Compound & Case & Method & Remark & Result \\
\hline
the reaction CH2CCH* + O* → CH2CC* + OH* on Ir(211) & - & optB88-vdW//rev-vdW-DF2 & not checked against measurements & reaction energy (each species adsorbed separately) -0.09 eV \\
5-layer stack of WS2 in AbA BcB CaC AbA BaB stacking & registry given bottom first, anions in caps & HSE06 on r2SCAN+rVV10 geometries & not checked against measurements & valence band maximum relative to the vacuum above (at Γ) -5.566 eV; share of the valence band maximum on layer 1 from the bottom 2 %; share of the valence band maximum on layer 2 from the bottom 14 %; share of the valence band maximum on layer 3 from the bottom 36 %; share of the valence band maximum on layer 4 from the bottom 38 %; share of the valence band maximum on layer 5 from the bottom 10 % \\
tetragonal (P42/nmc) HfO2 doped with 6.25 at.% Ti (cation basis) & +1% biaxial strain relative to the polar phase's (111) plane, lowest-energy orientation for this phase, one Hf30Ti2O64 SQS cell & DFT-r2SCAN & not checked against measurements; the tetragonal cell is distorted, and is tetragonal only on average & mean optical permittivity 4.78 \\
MoCl4(g) + 2 CH3CH(CH3)OH(g) → Mo(s) + 2 CH3C(CH3)O(g) + 4 HCl(g) & - & CCSD(T) with measured sublimation enthalpies & - & reaction enthalpy at 298 K 0.60 eV \\